Simulation summary

At the RPBE level, Zr at the Σ19 (331)[1-10] symmetric tilt grain boundary in fcc Cu (one solute atom per 1.11 nm²) (remark: the same calculation in r2SCAN missed its lab check) shows a min E_seg vs. substitutional solute in bulk Cu (E_seg < 0: segregation favored) of -0.59 eV.